S_Mo at the (211) twin boundary in C11b MoSi<sub>2</sub>, substitutional at a Mo site 0.8 Å from the GB plane, one solute per 0.85 nm² by DFT (r2SCAN) (remark: not checked against measurements; the solute relaxes over 1 Å off that site) → E<sub>seg</sub> vs. substitutional solute in bulk MoSi<sub>2</sub> (E<sub>seg</sub> < 0: segregation favored) -2.40 eV
Sb substituting for Si at the coincidence interface of tetragonal MoSi2(110) with Si-terminated 3C-SiC(111), on the highest-compression Si site, 1 solute per 0.71 nm², 4:9 surface-cell ratio, 0.1° in-plane rotation, SiC under -2% and -2.3% strain by DFT (r2SCAN) (remark: not checked against measurements; an idealized interface, with no sites tried inside the SiC) → E<sub>seg</sub> vs. substitutional solute in bulk MoSi<sub>2</sub> (E<sub>seg</sub> < 0: segregation favored) -0.13 eV
S substituting for Mo at the coincidence interface of tetragonal MoSi<sub>2</sub>(110) with Ta-terminated WC-type TaN(0001), one solute per 0.71 nm² of interface, lattice-matched at 4:9 surface cells with a 0.1° twist, mismatch strain of 2.8% and 2.5% taken up by TaN by RPBE (remark: not checked against measurements; an idealized interface, with no sites tried inside the TaN; the solute relaxes over 1 Å off that site) → min E<sub>seg</sub> vs. substitutional solute in bulk MoSi<sub>2</sub> (E<sub>seg</sub> < 0: segregation favored) -3.04 eV
S substituting for Si at the metastable form of the coincidence interface of tetragonal MoSi2(110) with O-terminated α-quartz SiO2(0001), one solute per 1.59 nm² of interface, lattice-matched at 9:7 surface cells with a 19° twist, mismatch strain of 4.4% and 4% taken up by SiO<sub>2</sub> by DFT (PBEsol) (remark: not checked against measurements; an idealized interface, with no sites tried inside the SiO2; the partner has distorted; the clean interface may be only metastable) → min E<sub>seg</sub> vs. substitutional solute in bulk MoSi<sub>2</sub> (E<sub>seg</sub> < 0: segregation favored) -2.16 eV
Si in place of Mo at the MoSi<sub>2</sub>(110) (tetragonal) / TiN(111) (Ti-terminated) coincidence interface, 1 antisite/0.71 nm², 4:9 surface-cell match, twist angle 0.1°, strain in TiN of 0.9% and 0.6% by DFT (r2SCAN) (remark: not checked against measurements; an idealized interface, with no sites tried inside the TiN) → min E<sub>seg</sub> vs. substitutional solute in bulk MoSi<sub>2</sub> (E<sub>seg</sub> < 0: segregation favored) -4.19 eV